W(110) (clean surface), reaction HfCp(NMe2)3 → Hf(C5H5)(NMe2)2* + NMe2* (HfCp(NMe2)3 = (cyclopentadienyl)tris(dimethylamido)hafnium) at a full inhibitor layer of butyltrihydroxysilane (bound by Si(nBu)(OH)3 → SiC4H11O3* + ½ H2; 5.4 per nm²), less one molecule per cell,, surface cell area 1.48 nm², p = 10 Pa by transition-state theory on optB88-vdW//r²SCAN+rVV10 (remark: not checked against measurements; from a constrained structure, not a true saddle; the final products' energy is unknown; the reference layer relaxed to a lower form; with estimated vibrations) -> log10(r_net / s⁻¹) per site at 150 °C, competing reactions neglected -104.6, log10(r_net / s⁻¹) per site at 250 °C, competing reactions neglected -86.0, log10(r_net / s⁻¹) per site at 350 °C, competing reactions neglected -73.3
Cu(111) (clean surface), reaction C6H9* + H2 → BuCCH + H* at a full inhibitor layer of 1-hexyne (bound by BuCCH → C6H9* + ½ H2; 6.1 per nm²), 1.48 nm² supercell by RPBE//r²SCAN+rVV10 (remark: r2SCAN+rVV10 missed its lab check on layers' densities and losses; a higher saddle may lie on the way; a lower path may exist) -> transition-state energy relative to the separated reactants 1.66 eV, largest barrier from a minimum on the path itself 0.93 eV
α-cristobalite SiO2(101) slab terminated with NH2 at 4.9 groups/nm², tricarbonyl(trimethylenemethane)ruthenium adsorbed, 1.63 nm² supercell by r²SCAN+rVV10 (remark: not checked against measurements; the slab has a lower form; the surface is metastable, as it has a lower form) -> molecular E_ads, negative for exothermic adsorption -0.57 eV
amorphous HfO2 with 6.7 OH/nm², reaction O-H* + Hf(NMe2)4 → O-Hf(NMe2)3* + HNMe2 (Hf(NMe2)4 = tetrakis(dimethylamido)hafnium) at a full inhibitor layer of benzoic acid (bound by PhCOOH + OH* → C7H5O2* + H2O; 5.0 per nm²), less one molecule per cell,, surface cell area 1.19 nm², p = 10 Pa by transition-state theory on HSE06-D3(BJ)//r²SCAN+rVV10 (remark: not checked against measurements; a higher saddle may lie on the way; a surface atom is drawn up, over an unknown barrier; an unconfirmed saddle; includes a rearrangement of the surface; one patch of a glass that a learned potential made; other bonds change too; the inhibitors move aside, over an unknown barrier; with estimated vibrations) -> log10(r_net / s⁻¹) per site at 150 °C, competing reactions neglected -32.2, log10(r_net / s⁻¹) per site at 250 °C, competing reactions neglected -27.1, log10(r_net / s⁻¹) per site at 350 °C, competing reactions neglected -23.6